NiAs-type NiBi by LDA → density of states within about 0.2 eV of the Fermi level 0.629 states/eV per atom, mean Fermi velocity 5.967 10⁵ m/s
Zr2TiN3 (space group P-3m1, no. 164) by PBE → density of states within about 0.2 eV of the Fermi level 0.336 states/eV per atom
D019 Ni3Sn, (0001)-oriented surface, film 8.4 angstroms in thickness by LDA (remark: doubtful) → density of states within about 0.2 eV of the Fermi level 0.896 states/eV per atom
ZrSeTe (space group P3m1, no. 156) by LDA → density of states within about 0.2 eV of the Fermi level 0.242 states/eV per atom, mean Fermi velocity 4.201 10⁵ m/s
NiZn, (110) thin film, approximately 8 Å thick, with Fe on the outermost Zn sites by PBE → density of states within about 0.2 eV of the Fermi level 0.710 states/eV per atom, spin polarisation near the Fermi level -43.79 %, largest spin moment on one atom 3.063 μB
NbMo (space group Cmmm, no. 65), (010)-oriented surface, film 6.9 angstroms in thickness by r2SCAN → density of states within about 0.2 eV of the Fermi level 0.998 states/eV per atom
HfTiSi2 (space group P21/m, no. 11), (110)-oriented surface, film 9.0 angstroms in thickness by r2SCAN → density of states within about 0.2 eV of the Fermi level 0.660 states/eV per atom
Cd2NF (space group R-3m, no. 166), (11-20)-oriented surface, film 6.9 angstroms in thickness by PBEsol (remark: doubtful) → density of states within about 0.2 eV of the Fermi level 0.189 states/eV per atom
L21 MnNi2Sb, (110)-oriented surface, film 8.4 angstroms in thickness by RPBE → density of states within about 0.2 eV of the Fermi level 0.655 states/eV per atom, spin polarisation near the Fermi level -16.19 %, largest spin moment on one atom 4.254 μB
IrSi, (100) thin film, film thickness ~8 Å by r2SCAN → density of states within about 0.2 eV of the Fermi level 0.552 states/eV per atom
TiAl2 (space group Cmmm, no. 65), (100)-oriented surface, film 7.9 angstroms in thickness by r2SCAN → density of states within about 0.2 eV of the Fermi level 0.674 states/eV per atom
BaCaGa4P4 (space group P-3m1, no. 164), (11-20)-oriented surface, film 5.9 angstroms in thickness by optB88-vdW → density of states within about 0.2 eV of the Fermi level 0.401 states/eV per atom
TiCoNi2Al2 (space group P3m1, no. 156), (11-20)-oriented surface, film 4.1 angstroms in thickness by vdW-DF2 → density of states within about 0.2 eV of the Fermi level 0.904 states/eV per atom
rock-salt InP (space group Fm-3m), (110) surface, 5.8 Å film by PBEsol → density of states within about 0.2 eV of the Fermi level 0.642 states/eV per atom
tetragonal BaFe2As2, (101)-oriented surface, film 11.4 angstroms in thickness by PBE (remark: doubtful) → density of states within about 0.2 eV of the Fermi level 1.172 states/eV per atom
In (space group Fm-3m) by PW91 → density of states within about 0.2 eV of the Fermi level 0.454 states/eV per atom, mean Fermi velocity 14.18 10⁵ m/s